First-principles data

With HSE06, we obtain for HfTi3O8 (P2) a calculated lowest direct bandgap of 4.321 eV.
Calculations on TaVO5 (I4mm) with PW91 yield a calculated lowest direct bandgap of 0.196 eV.
With PBE, we obtain for B1 sodium fluoride (+1% uniaxial strain along [110]) a calculated lowest direct bandgap of 6.074 eV. In the lab, unstrained NaF (Fm-3m) shows a band gap of 11.5 eV (approximate value).
With LDA, we obtain for TiSiC2 (P3m1) (+2% biaxial strain in the (0001) plane, other dimensions held) a calculated lowest direct bandgap of 1.321 eV.
Calculations on a sheet of VReS4 (+4.5% uniaxial strain along a shortest lattice vector, other dimensions held) with HSE06 yield a calculated lowest direct bandgap of 1.603 eV.
Calculations on KYS2 (R-3m) (-1.5% biaxial strain in the (0001) plane) with HSE06@PBE yield a calculated lowest direct bandgap of 4.085 eV.
With TPSS, we obtain for BeIBr (Ima2) a calculated lowest direct bandgap of 4.839 eV.
With mBJ, we obtain for WMoO6 (P4cc) (-1.5% biaxial strain in the (001) plane) a calculated lowest direct bandgap of 1.794 eV.